Task: estimate the r2SCAN meta-GGA result for orthorhombic Cu2Pt2La3Si4 [Immm].
Answer: principal EFG component Vzz at the Cu site 5.75 ×10²¹ V/m², asymmetry parameter η of the Cu EFG tensor 0.38, modulus of the copper nuclear quadrupole coupling e²Qq/h 30.6 MHz and frequency of the uppermost Cu NQR line 15.6 MHz

Task: estimate the r2SCAN meta-GGA result for tetragonal ZnNi6Ti [P4/mmm].
Answer: principal EFG component Vzz at the Ti site -1.57 ×10²¹ V/m², asymmetry parameter η of the Ti EFG tensor 0.00, modulus of the titanium nuclear quadrupole coupling e²Qq/h 9.40 MHz, frequency of the uppermost Ti NQR line 2.02 MHz, principal EFG component Vzz at the Zn site 0.76 ×10²¹ V/m² and asymmetry parameter η of the Zn EFG tensor 0.00

Q: What does r²SCAN+rVV10 give for monoclinic C18H6Ag2N14 [P21/c]?
A: The principal EFG component Vzz at the Ag site is -11.2 ×10²¹ V/m² and the asymmetry parameter η of the Ag EFG tensor is 0.75.

Q: What does r2SCAN meta-GGA give for BaCa2Ag2 [I4/mmm]?
A: The principal EFG component Vzz at the Ba site is 1.41 ×10²¹ V/m², the asymmetry parameter η of the Ba EFG tensor is 0.00, the modulus of the barium nuclear quadrupole coupling e²Qq/h is 8.07 MHz, the frequency of the uppermost Ba NQR line is 4.03 MHz, the principal EFG component Vzz at the Ca site is 0.07 ×10²¹ V/m² and the asymmetry parameter η of the Ca EFG tensor is 0.00.